Calculated properties

Ca$_{3}$YTiNb$_{3}$O$_{12}$ (Pc, monoclinic) | r²SCAN | wavenumber of the lowest optical phonon at the Γ point: 92 cm⁻¹ | maximum zone-center phonon frequency without the nonanalytic correction: 575 cm⁻¹
NaScV$_{2}$O$_{6}$ (Pmc2$_{1}$, orthorhombic) | r²SCAN | wavenumber of the lowest optical phonon at the Γ point: -552 cm⁻¹ | maximum zone-center phonon frequency without the nonanalytic correction: 599 cm⁻¹
Pd$_{9}$Te (P4/nmm, tetragonal) | r²SCAN | wavenumber of the lowest optical phonon at the Γ point: 34 cm⁻¹ | maximum zone-center phonon frequency without the nonanalytic correction: 208 cm⁻¹
Co$_{3}$Ni$_{4}$Pt (P4/mmm, tetragonal) | r²SCAN | wavenumber of the lowest optical phonon at the Γ point: 66 cm⁻¹ | maximum zone-center phonon frequency without the nonanalytic correction: 284 cm⁻¹
Nb4VTe4 (P2/m) | r²SCAN | wavenumber of the lowest optical phonon at the Γ point: 49 cm⁻¹ | maximum zone-center phonon frequency without the nonanalytic correction: 274 cm⁻¹
α-B2O3 (P3121) | r²SCAN+rVV10 | wavenumber of the lowest optical phonon at the Γ point: 128 cm⁻¹ | highest optical phonon frequency for q → 0 including the nonanalytic term: 1591 cm⁻¹
Ba2Fe3IrAs4 (C222) | r²SCAN | wavenumber of the lowest optical phonon at the Γ point: 31 cm⁻¹ | maximum zone-center phonon frequency without the nonanalytic correction: 272 cm⁻¹
Zr$_{2}$VAl$_{3}$ (P6$_{3}$/mmc, hexagonal) | r²SCAN | wavenumber of the lowest optical phonon at the Γ point: 120 cm⁻¹ | maximum zone-center phonon frequency without the nonanalytic correction: 452 cm⁻¹
MgScTi$_{3}$V$_{3}$N$_{8}$ (Cm, monoclinic) | r²SCAN | wavenumber of the lowest optical phonon at the Γ point: 174 cm⁻¹ | maximum zone-center phonon frequency without the nonanalytic correction: 648 cm⁻¹
ScTi$_{4}$Co$_{3}$Pd$_{12}$ (R3m, rhombohedral) | r²SCAN | wavenumber of the lowest optical phonon at the Γ point: 69 cm⁻¹ | maximum zone-center phonon frequency without the nonanalytic correction: 271 cm⁻¹